Formula  Space group  Case  Method  Remark  Result
AuAg12Sn3  Amm2  Zn substituting for Sn (site 1 of 2), 1 in 6  SOGGA  doubtful: it includes the strain energy of another functional's geometry  substitution energy 0.2 eV
ordered Sr0.5Ca1.5Au3Ag  F222, no. 22  -  r2SCAN  -  Ca–neighbour distance averaged over the 12 closest atoms 3.272 Å
La2Rh  -  (11-20) film, about 8 Å thick  r2SCAN  -  DOS near E_F (about ±0.2 eV) 1.151 states/eV per atom
CuAu3 (10-10)  P63/mmc, no. 194  thickness t = 9.7 Å  PBEsol  doubtful  DOS near E_F (about ±0.2 eV) 0.309 states/eV per atom